Simulation summary

When triclinic ordered PbSnS$_{1.5}$Te$_{0.5}$(100) [P$\bar{1}$, No. 2] (film 6.9 angstroms in thickness) is calculated with r2SCAN+rVV10 (remark: doubtful: the cells may differ in a second way, such as a distortion that only some of them made, so their differences needn't come from the stated change), the valence band maximum below the vacuum level is 4.87 eV.